First-principles data

AlF3/NiAl(100) (Al-terminated) by detailed balance with unit sticking on rev-vdW-DF2 (remark: this method missed its lab check on binding energies) -> log10 of the rate constant for desorption in s⁻¹ at 200 °C -11.7, log10 of the rate constant for desorption in s⁻¹ at 300 °C -6.8, log10 of the rate constant for desorption in s⁻¹ at 400 °C -3.3